| Crystal | Space group | Case | Functional | Result |
|---|---|---|---|---|
| Cs2CaCdI6 | - | (10-10) surface slab, about 7 Å thick, with Br for the outermost I | HSE06 | electron affinity 2.2 eV |
| La3NiCu3(100) surface | C2/m | 10.0 Å film | vdW-DF | density of states within about 0.2 eV of the Fermi energy 0.957 states/eV per atom |
| Sc3GeN | P4/mbm | - | r2SCAN+SOC | density of states within about 0.2 eV of the Fermi energy 0.814 states/eV per atom |
| BaMgBiF(100) surface | P4/nmm | 13.9 Å film | PBEsol+D3 | electron affinity 1.9 eV |